According to r2SCAN+U, Ba$_{2}$CaCuMn$_{2}$F$_{14}$ in C2/c, #15 has an electron mass (along b) of 28 m_e and an electron mass (along [101]) of 38 m_e.

According to DFT-r2SCAN, Ga$_{4}$SnS$_{7}$ in Pmn2$_{1}$, #31 has an electron mass (along c) of 0.89 m_e, an electron mass (along b) of 0.94 m_e and an electron mass (along a) of 1.6 m_e.

According to r2SCAN+rVV10, Cd$_{2}$Br$_{3}$Cl in Pm, #6 has an electron mass (at 3° from the normal to the ab plane) of 0.33 m_e and an electron mass (across that direction) of 0.31 m_e.

At the DFT-r2SCAN level, CaYAl$_{3}$O$_{7}$ in Cmm2, #35 shows an electron mass (along b) of 0.49 m_e, an electron mass (along a) of 0.49 m_e and an electron mass (along c) of 0.56 m_e.

According to DFT-r2SCAN, chalcopyrite NaPN2 in I-42d has an electron mass (in the ab plane) of 1.2 m_e and an electron mass (along c) of 0.59 m_e.

At the DFT-r2SCAN level, NaV5S8 in Cm shows an electron mass (at 5° from the normal to the ab plane) of 0.89 m_e, an electron mass (at 5° from a) of 2.1 m_e and an electron mass (along b) of 9.2 m_e.

According to DFT-r2SCAN, Ca$_{2}$ZrTiSi$_{2}$O$_{10}$ in P$\bar{1}$, #2 has an electron mass (along a) of 2.1 m_e.

According to r2SCAN+U, FeP$_{4}$O$_{12}$ in C2/c, #15 has an electron mass (at 5° from the normal to the ab plane) of 0.35 m_e and an electron mass (at 5° from a) of 9.9 m_e.

At the r2SCAN+rVV10 level, Na$_{2}$InPuBr$_{8}$ in P2/m, #10 shows an electron mass (along b) of 23 m_e.

According to r2SCAN+U, AcGeMoO$_{6}$ in P312, #149 has an electron mass (in the ab plane) of 7.1 m_e and an electron mass (along c) of 5.5 m_e.

According to r2SCAN+rVV10, RbAg2PSe2S2 in C2 has an electron mass (along b) of 0.22 m_e, an electron mass (at 14° from c) of 0.26 m_e and an electron mass (at 14° from the normal to the bc plane) of 0.37 m_e.

According to r2SCAN+rVV10, K$_{2}$PbNpS$_{4}$ in P2/m, #10 has an electron mass (along b) of 4.8 m_e.

At the r2SCAN+U level, AgNiRhF$_{6}$ in P4$_{2}$nm, #102 shows an electron mass (in the ab plane) of 13 m_e and an electron mass (along c) of 19 m_e.

According to r2SCAN+rVV10, Cs3Ca2PaS6 in C2/m has an electron mass (at 5° from the normal to the bc plane) of 46 m_e and an electron mass (along b) of 50 m_e.

At the DFT-r2SCAN level, KAcTiO4 in P4/nmm shows an electron mass (in the ab plane) of 0.61 m_e.

According to DFT-r2SCAN, Rb2CuHgF6 in I4/mmm has an electron mass (in the ab plane) of 1.8 m_e and an electron mass (along c) of 1.5 m_e.